white tin (tin) | hybrid DFT (HSE06) | lowest optical phonon frequency at Γ (imaginary shown as negative) 47.12 cm⁻¹
ZnNi4AlP [P4/mmm] | DFT-PBEsol | C33 264.4 GPa | C44 79.24 GPa | isotropic Poisson ratio (VRH) 0.335 | polycrystalline longitudinal sound velocity 6.133 km s⁻¹ | transverse wave speed c_T in a polycrystalline solid 3.056 km s⁻¹ | Debye temperature from elastic constants 450.5 K